When interstitial Cl in HfB2 in P6/mmm (another low site, Cl next to 1 B and 3 Hf, 1.28 Å from the nearest ideal B site) is calculated with r²SCAN, the shortest chlorine-boron distance is 1.70 Å and the shortest chlorine-hafnium distance is 2.20 Å.